## amorphous In-Ga-Zn oxide (In:Ga:Zn = 2:1:2), O atom (bonded to 2 In, 1 Ga and 1 Zn; 3.35 Å from the defect) at interstitial H (charge -1; as a hydroxyl; nearest metals In at 2.7 Å, Zn at 2.7 Å, Zn at 2.7 Å, Ga at 2.9 Å and Zn at 3.0 Å)
LAK on r2SCAN geometries results
remark: such values missed their lab check; a learned potential made the glass; metals trap two of the electrons, and in HSE06 such forms are almost never as stable as charge +1; includes a lasting rearrangement of the glass
quadrupole coupling C_Q of ¹⁷O: -2.89 MHz

## diffusion of the N vacancy in bulk rock-salt TiN
PBEsol results
remark: not checked against measurements
migration barrier: 3.71 eV

## quartz (O$_{2}$Si) (P3$_{2}$21, trigonal), hafnium-on-silicon substitution complexed with a zirconium-on-silicon substitution, most favourable atomic arrangement for each defect charge
r2SCAN results
remark: the pair may not be bound; depends on the cell's size; one charge would lose its carrier to a band; not checked against measurements
pressure coefficient of the transition level's height above the valence band (+1/0): 128 meV/GPa
pressure coefficient of the transition level's depth below the conduction band (+1/0): -35 meV/GPa

## polar o-phase (Pca21) ZrO$_{2}$ (100) film with 6 layers of metal ions and vacuum on both sides, polar axis along c, 1×2 cell, no passivation, 2 Zr replaced by Lu with 1 vacant O site(s) per 51 Å² cell, dopants in the middle layers
LDA on r2SCAN+rVV10 geometries results
remark: not checked against measurements; the doped film is only metastable; includes a rearrangement of a face
solution energy (taking up bixbyite Lu2O3 and giving off monoclinic ZrO2): 0.434 eV per Lu
magnitude of the change on doping in the vacuum-level step: 0.25 eV

## ZnF$_{2}$(110) with one added ZnF$_{2}$ unit, ligand transfer F* + SiHCl(CH3)2 → Cl* + SiHF(CH3)2, which hands Cl to the added Zn atom (originally bonded to 5 F), A = 1.65 nm² per surface cell
r2SCAN+rVV10 results
remark: not checked against measurements; the product has a lower form
reaction energy (from the most strongly bound state found to the separated products): 1.35 eV

## vacancy-compensated Be-doped HfO$_{2}$ in the antipolar Pbca structure, 3.12% Be on cation sites, 1.56% V_O on O sites, 0% biaxial strain relative to the polar phase's (001) plane, lowest-energy orientation for this phase, one Hf$_{31}$BeO$_{63}$ SQS cell
r2SCAN+rVV10 results
remark: not checked against measurements
energy relative to the polar Pca21 film: -11.5 meV per formula unit

## O vacancy near the interface of monoclinic-phase ZrO$_{2}$(001) on an amorphous SiO$_{2}$ layer, distance to interface 2 = 6.2 Å, in a-SiO$_{2}$, Si coordination number 2
TASK results
remark: one site in one model; includes a wider rearrangement of the stack; not converged with the cell's size; the same calculation in HSE06 missed its lab check
transition level above valence band of monoclinic ZrO2 (+2/0): 2.49 eV

## MoN (Pnma, orthorhombic), added W atom, occupying a Mo site after displacing its Mo atom
r2SCAN results
Bader charge of W: 1.70 e
magnetic moment of W: 0 μB
relaxation volume: 23.7 Å³
shortest W-N distance: 2.11 Å
shortest W-Mo distance: 2.67 Å

## amorphous Ga-Zn oxide (Ga:Zn = 2:1), Zn atom (bonded to 4 O; to 5 O without the defect; 2.71 Å from the defect) at an O vacancy (charge +2; the missing O was bonded to 2 Ga and 2 Zn; nearest metals Ga at 2.1 Å, Ga at 2.3 Å, Zn at 2.4 Å, Zn at 2.7 Å and Ga at 3.6 Å)
LAK on r2SCAN geometries results
remark: such values missed their lab check; a learned potential made the glass
quadrupole coupling C_Q of ⁶⁷Zn: 21.0 MHz

## RhSi (Pnma, orthorhombic), aluminum diffusing by the vacancy mechanism, Si-substitutional, in a pair with V_Si, axes chosen so that c > a > b
RPBE on r2SCAN geometries results
remark: the same calculation in r2SCAN missed its lab check
activation energy of diffusion at a fixed vacancy concentration: 0.79 eV

## BN, recoiling B atom, hexagonal BN structure, bonded to 3 N, 192-atom cell at 0 K, at r2SCAN+rVV10's lattice, kicked about 3° off [0001], 88° from pointing at a bonded neighbour, on a line that passes 0.2 Å from the N atom 3.2 Å ahead, one trajectory after a recoil of 39.1 eV
r2SCAN molecular dynamics results
kinetic energy of the struck atom (at 2.13 fs): 36.81 eV
kinetic energy of the struck atom (at 2.99 fs): 34.81 eV
kinetic energy of the struck atom (at 4.76 fs): 30.21 eV
kinetic energy of the struck atom (at 7.14 fs): 25.04 eV
kinetic energy of the struck atom (at 10.31 fs): 8.84 eV
kinetic energy of the struck atom (at 15.24 fs): 1.37 eV

## amorphous oxide of In and Ga in the atomic ratio 1:1, In atom (bonded to 6 O; 3.61 Å from the defect) at interstitial H (charge -1; as H on metal; nearest metals Ga at 1.8 Å, In at 1.9 Å, In at 3.0 Å, In at 3.6 Å and In at 3.7 Å)
r2SCAN results
remark: not checked against measurements; a learned potential made the glass; usually not the lowest form at this charge; includes a lasting rearrangement of the glass; without the cell's charged background, about 0.2 eV higher per unit of positive charge; with the core hole its sign may differ
initial-state In 1s binding-energy shift (relative to its element's mean in the defect-free film): 0.07 eV
initial-state In 1s binding-energy shift (relative to the same atom without the defect): 0.02 eV

## ferroelectric orthorhombic HfO$_{2}$, carbon-on-oxygen substitution, O site type: 4 × Hf at mean 2.18 Å, spin polarization 1 μB at q = -1 and 0 μB at q = -2
r2SCAN results
remark: such barriers missed their lab check, and real ones can be far lower
classical capture barrier from the configuration-coordinate curves (electron capture at charge -1): 0.61 eV
Marcus capture barrier (electron capture at charge -1): 0.61 eV
Marcus capture barrier (hole capture at charge -2): 0.47 eV

## In-Ga-Zn oxide (amorphous, 1:3:6 metal atomic ratio), O atom (bonded to 1 Ga and 2 Zn; 3.17 Å from the defect) at interstitial H (charge -1; as H on metal; nearest metals Zn at 1.6 Å, Zn at 1.9 Å, Zn at 2.7 Å, Ga at 2.9 Å and Zn at 3.3 Å)
r2SCAN results
remark: such values missed their lab check; a learned potential made the glass; usually not the lowest form at this charge; includes a lasting rearrangement of the glass
quadrupole coupling C_Q of ¹⁷O: 5.32 MHz
field-gradient asymmetry η: 0.26

## a-GeS$_{2}$, reaction S-S + H2O → S-OH + H-S of one molecule with one S-S bond, at one 2.02 Å bond picked as typical, with the attacked S bonded to 1 S and 1 Ge, and the leaving S to 1 S and 1 Ge at an angle of 105° to the bond, at the transition state
r2SCAN+rVV10 results
remark: a learned potential made the glass; the highest of 2 saddles
Bader charge of the attacked S: 0.13 e
Bader charge of the leaving S: -0.10 e
Bader charge of the molecule's O: -1.08 e
Bader charge of the transferred H: 0.23 e

## bare In$_{0.5}$Ga$_{0.5}$As(110) surface, surface Ga atom (bonded to 3 As, and to Cl of the adsorbate; 0.4 Å below the adsorbate-free surface's top heavy atom) beside reacted Si2Cl6 (split into Cl5Si2 (on As) and Cl (on Ga)), surface coverage 0.69 nm⁻²
r2SCAN ΔSCF on r2SCAN+rVV10 geometries results
remark: its lab check passed, but had no case like this; the alloy is an ordered stand-in; its calibration, in a metal, may not carry over; other products may be lower
core-level Ga 2p3/2 binding energy (from the vacuum level of the adsorbate-free surface, calibrated to one measured line): 1121.91 eV

## In-Ga-Zn oxide (amorphous, 2:3:1 metal atomic ratio), O atom (bonded to 1 In and 2 Ga; 2.91 Å from the defect) at interstitial H (charge +1; as a hydroxyl; nearest metals Ga at 2.4 Å, Ga at 2.5 Å, Ga at 3.2 Å, Ga at 3.2 Å and In at 3.5 Å)
LAK on r2SCAN geometries results
remark: such values missed their lab check; a learned potential made the glass; includes a lasting rearrangement of the glass; the sign means little, as η is near 1
quadrupole coupling C_Q of ¹⁷O: 2.92 MHz

## cubic O$_{3}$Y$_{2}$ (Ia-3, cubic), iron-on-yttrium substitution, most favourable atomic arrangement for each defect charge
HSE06 results
remark: the supercell may bias an open shell's anisotropy; not checked against measurements
slope of the formation energy with tensile biaxial strain in the (001) plane (charge -1, Fermi level at the valence band top, minimum over orientations): 37 meV/%
slope of the formation energy with tensile biaxial strain in the (001) plane (charge -1, Fermi level at the valence band top, maximum over orientations): 49 meV/%
slope of the formation energy with tensile strain under uniaxial stress along [110] (charge -1, Fermi level at the valence band top, minimum over orientations): 3 meV/%
slope of the formation energy with tensile strain under uniaxial stress along [110] (charge -1, Fermi level at the valence band top, maximum over orientations): 30 meV/%

## lone Mg ad-atom on Ir(111)
PBEsol results
remark: the same calculation in r2SCAN+rVV10 missed its lab check on barriers
hopping diffusion barrier in the easiest direction: 0.117 eV

## a-TiSi$_{2}$O$_{6}$, reaction Si-O + H2O → Si-OH + H-O of one molecule with one Si-O bond, at a typical Si–O–Si linkage of 155°, breaking bond 1.61 Å, target Si bonded to 4 O, leaving O to 2 Si
PBE0-D3(BJ) on r2SCAN+rVV10 geometries results
remark: barely checked against measurements; a learned potential made the glass; other bonds change too; probably about 0.2 eV too low, to judge by coupled cluster on molecules; the search is unsure in glasses with a metal; includes the molecule's move from another atom, where it may react more easily
activation barrier (from the molecule's lowest state beside the bond): 1.74 eV

## aqueous oxidation of the Si-P bond of SiH2(OH)-PH2 (a cluster model of phosphorus-doped silicon) by H2O2 with F⁻, extra explicit H2O: 3, etchant: 1 M and preassociated, oxidation: multistep
ωB97M-V/SMD//B3LYP-D4 results
remark: this method missed its lab check; the change with temperature is unreliable
Gibbs energy barrier at 80 °C (largest rise from the reactants or any minimum reached first): 90.9 kJ/mol
log10 of the Eyring rate per bond in s⁻¹ (80 °C, 1 mol/L of preassociated etchant): -0.6

## H/Ge(100)-(2×1) at 1 ML coverage (one H on each dimerized Ge), band of the Hf-N stretch of N bonded to two C and Hf (mixed with the N-C stretch of CH2 bonded to C and N; the lower in wavenumber of 2 such; one mode per cell) at the reacting site after the step Ge-H* + Hf(NEtMe)4 → Ge-Hf(NEtMe)3* + HNEtMe, A$_{cell}$ = 1.3 nm²
r2SCAN+rVV10 results
remark: the product may have lower forms
mean length of the stretching bonds: 2.006 Å
Cartesian force constant between the bond's two atoms (along the bond): 19.7 eV/Å²
share of the named motion in the band: 41 %

## S$_{3}$SeZn$_{4}$ (P-43m, cubic), carbon-on-sulfur substitution, atomically ordered alloy
r2SCAN with HSE06 band edges results
remark: a charge may not be stable
highest stable charge: 3 e

## CMo$_{2}$ (Pbcn, orthorhombic), Sb impurity, rich limits from the elemental reference phases or the onset of spontaneous vacancy formation, neglecting secondary compound phases
r2SCAN results
remark: this method missed its lab check; this route is in doubt
equilibrium activation energy of diffusion by Mo vacancies, from its most stable site (Mo-rich): 4.53 eV
equilibrium activation energy of diffusion by Mo vacancies, from its most stable site (C-rich): 4.28 eV